formula	space group	case	functional	remark	result
Zn0.625Cd0.375GeP2	I-42d	random solid solution	HSE06 hybrid DFT	-	theoretical Eg 1.93 eV
tetragonal Sr3Nb2O7(101) surface	I4/mmm	terminated by half a layer of Sr over O, Sr and O	r2SCAN meta-GGA	-	outward relaxation of surface Sr atoms relative to the slab center -0.30 Å
orthorhombic PuTcB4(100) surface	Pbam	terminated by B (out of PuTcB2) over B, PuTcB (out of PuTcB2) and B	r2SCAN meta-GGA	-	E_vac − EF 3.96 eV
hexagonal YMgTl(0001) surface	P-62m	terminated by Mg3Tl2 over Y3Tl	r2SCAN meta-GGA	-	E_vac − EF 3.91 eV
hexagonal Cs3Cr2Br9(10-10) surface	P63/mmc	terminated by half a layer of Cs over Br, from the bulk band edges	HSE06 hybrid DFT	-	E_vac − E_VBM 6.50 eV
orthorhombic Hf2Ga3(010) surface	Fdd2	terminated by half a layer of Ga over Hf	r2SCAN meta-GGA	-	outward relaxation of surface Ga atoms relative to the slab center 0.05 Å
trigonal Sn4Te5(10-10) surface	P-3m1	terminated by Sn2Te over SnTe2	r2SCAN+rVV10	-	E_vac − EF 4.59 eV
tetragonal CdBeTe2	I-42d	Be interstitial (Be_{i}), in the growth that favours it most	r2SCAN+rVV10 with HSE06 band edges	further charges may be stable	defect formation energy at the valence band maximum (q = +2) 0.45 eV; defect formation energy at the valence band maximum (q = +1) 1.91 eV; defect formation energy at the valence band maximum (q = 0) 3.36 eV; defect formation energy at the valence band maximum (q = -1) 5.53 eV; defect formation energy at the valence band maximum (q = -2) 8.00 eV; defect formation energy at the valence band maximum (q = -3) 10.73 eV
BaCaMgAsP	Cmc21	P vacancy	r2SCAN+rVV10 with HSE06 band edges	further charges may be stable	zero-phonon line energy E_ZPL for capture of an electron by the defect with charge +2 1.09 eV; lattice relaxation energy for electron capture by the +2 charge state 0.33 eV; average phonon energy for electron capture in charge state +2 25 meV; lower-bound estimate of the Huang–Rhys parameter S for electron trapping in charge state +2 13.2; classical energy barrier to non-radiative electron capture by the defect in charge state +2 0.44 eV; peak emission energy Eem for electron capture at charge +2 (if radiative) 0.76 eV
La2MgZnTe5	Cmc21	Zr on La's site, site 4a at 0 0.13 0.38	HSE06 hybrid DFT	-	ε(0/+1) − Ev 0.94 eV; Ec − ε(0/+1) 0.43 eV
tetragonal Ba3Y2O6	I4/mmm	La substituting for Ba (LaBa), site 2a at 0 0 0	HSE06 hybrid DFT	further charges may be stable	ε(0/+1) − Ev 3.94 eV; Ec − ε(0/+1) 0.04 eV
tetragonal Be2SnSiAs4	I-4	antisite Be on the Si sublattice (BeSi), in the growth that favours it most	r2SCAN with HSE06 band edges	further charges may be stable	defect formation energy at the valence band maximum (q = -1) 1.41 eV; defect formation energy at the valence band maximum (q = -2) 1.54 eV
MgZn4S5	P3m1	Mg vacancy, site 1a at 0 0 0	r2SCAN with HSE06 band edges	-	ε(-2/-1) − Ev 1.29 eV; Ec − ε(-2/-1) 2.16 eV
tetragonal CsDyS4	P4/nbm	-	r2SCAN+rVV10	-	E_f -1.48 eV/atom
Ba3BPS7	Pnma	(001) surface, ending in 2 S over P	r2SCAN+rVV10	-	outward relaxation of surface S atoms relative to the slab center -0.27 Å
D024 ZrPd3	P63/mmc	dilute Y solute	r2SCAN meta-GGA	it replaces Zr	solution energy at the solubility limit -0.20 eV; volume difference relative to the pure host 3.8 Å³ per solute atom
Cu2NiMn3O8	R-3m	(01-12) surface, ending in half a plane of Cu over Mn2O4, from the bulk band edges	r2SCAN meta-GGA	-	E_vac − E_VBM 5.04 eV
monoclinic hafnia	P21/c	Pd in an interstitial position (Pd_{i})	r2SCAN with HSE06 band edges	-	ε(-2/0) − Ev 4.83 eV; Ec − ε(-2/0) 0.86 eV
beta-BaZn2P2(001) surface	-	terminated by half a layer of Ba over P	r2SCAN meta-GGA	The ionisation energy lies outside the usual range, so it may be wrong	outward relaxation of surface Ba atoms relative to the slab center -0.59 Å
orthorhombic cesium calcium iodide(001) surface	Pnma	terminated by 2 I over I	r2SCAN+rVV10	-	outward relaxation of surface I atoms relative to the slab center 0.05 Å
fibrous red phosphorus	P-1	self-localized hole	r2SCAN+rVV10	no self-trapped carrier was found	trapping energy 0.00 eV
monoclinic ZrO2	P21/c	La on Zr's site next to Sc on Zr's site	HSE06 hybrid DFT	the host may rearrange around La_Zr–Sc_Zr(0)	ε(-2/0) − Ev 1.41 eV; Ec − ε(-2/0) 3.80 eV
tetragonal BaSr3S4(111) surface	P4/mmm	terminated by half a layer of BaS over SrS, from the bulk band edges	r2SCAN+rVV10	-	EA 2.04 eV
orthorhombic lithium iron nitride (Li3FeN2)	Ibam	neutral vacancy on the N sublattice (VN), N-rich	r2SCAN meta-GGA	-	unrelaxed formation energy E_f 3.41 eV; change in net magnetic moment 1 Bohr magnetons